C (space group Fd-3m), Mo on C's site, neutral, 2 unpaired electrons | HSE06 (partly with r²SCAN force constants) + T-matrix and Boltzmann transport (remark: the same calculation in r2SCAN missed its lab check; leaves out scattering by the defect's spin or reorientation; from a small supercell, whose images affect the defect strongly) | defect concentration at which κ_latt(300 K) is 10% below its defect-free value 1.2e+18 cm^-3 | defect concentration at which κ_latt(300 K) is 50% below its defect-free value 1.7e+19 cm^-3
3C-SiC (space group F-43m), Cu on C's site, charge +3, Cu relaxed off the site, like an interstitial beside a vacancy, no free-carrier scattering | HSE06 (partly with r²SCAN force constants) + T-matrix and Boltzmann transport (remark: the same calculation in r2SCAN missed its lab check on dopants that give free carriers; the defect's scattering is probably a little low; may not be converged in the phonon mesh; from a small supercell, whose images affect the defect strongly) | defect concentration at which κ_latt(300 K) is 10% below its defect-free value 1.5e+18 cm^-3 | defect concentration at which κ_latt(300 K) is 50% below its defect-free value 3.1e+19 cm^-3